formula & space group & theory & result \\
\hline
Ni₅RhPt₄ & No. 123 & DFT-r2SCAN & volume 13.0 Å³ per atom \\
PbNb₂F₁₁ & No. 72 & DFT-r2SCAN & sizes of spin moments (with spin-orbit coupling, Nb) 0.24 μB; net spin moment (with spin-orbit coupling) 0.99 μB per formula unit \\